When as-grown Si:Tl (Tl concentration 10^20.16 cm⁻³, growth at 900 °C) is calculated with our DFT code (r2SCAN), the log10 of the hole concentration in cm⁻³ is 19.55 and the acceptor level above the valence band maximum is 0.122 eV.

We ran VASP (PBEsol with hybrid band edges) on SnSe, doped with 10^18.63 cm⁻³ Na and 10^19.4 cm⁻³ Pb, grown at 300 °C with anion share 1 and found that its log10 of the hole concentration in cm⁻³ is 18.64, its acceptor level above the valence band maximum is 0.00163 eV and its supersaturation Δμ is -0.188 eV.

We ran HSE06 defect energies in mass action on a crystal of MoS2 with tantalum doping of 10^19.6 per cm³, thermally annealed at 675 °C following 1000 °C growth at anion share 0.8 under hydrogen at 10^−4 bar (remark: hydrogen from H2 or its compound with the anion, whichever gives it the lower chemical potential) and found that its log10 of the hole concentration in cm⁻³ is 18.44, its log10 concentration at the solubility limit (at./cm³) is 20.71 and its supersaturation Δμ is -0.793 eV.

When as-grown Si:B (B concentration 10^18.15 cm⁻³, growth at 1200 °C) is calculated with our DFT code (r2SCAN), the log10 of the hole concentration in cm⁻³ is 18.11, the log10 concentration at the solubility limit (at./cm³) is 20.15 and the supersaturation Δμ is -0.723 eV.

When a crystal of Cu2O with nitrogen doping of 10^16 per cm³, thermally annealed at 875 °C following 875 °C growth at anion share 0.95 under hydrogen at 10^0 bar is calculated with VASP (PBEsol) (remark: hydrogen from H2 or its compound with the anion, whichever gives it the lower chemical potential), the log10 of the hole concentration in cm⁻³ is 20.61.

When WSe2 containing 10^20.65 Ta atoms/cm³, grown at 1100 °C and anion richness 0.75 (0 = anion-poor, 1 = anion-rich) is calculated with VASP (PBEsol), the log10 of the hole concentration in cm⁻³ is 20.65, the acceptor level above the valence band maximum is 0.0789 eV, the log10 concentration at the solubility limit (at./cm³) is 21.13 and the supersaturation Δμ is -0.334 eV.

When GaSe containing 10^17.5 Cd atoms/cm³, grown at 900 °C and anion richness 1 (0 = anion-poor, 1 = anion-rich) is calculated with VASP (PBEsol), the log10 of the hole concentration in cm⁻³ is 17.26, the acceptor level above the valence band maximum is 0.0635 eV and the supersaturation Δμ is -0.233 eV.

We ran our DFT code (r2SCAN) on ZnTe containing 10^18.3 Li atoms/cm³, grown at 1000 °C and anion richness 0.2 (0 = anion-poor, 1 = anion-rich) and found that its log10 of the hole concentration in cm⁻³ is 18.30, its log10 of the number of compensating elementary charges per cm³ is 16.07, its log10 concentration at the solubility limit (at./cm³) is 20.57 and its supersaturation Δμ is -0.689 eV.